compound, symmetry, functional, colour CIELAB (L*), colour CIELAB (a*), colour CIELAB (b*), colour CIELAB (C*)
Cu2Rh3Sr, P6/mmm, r²SCAN, 86, -1, 5, 5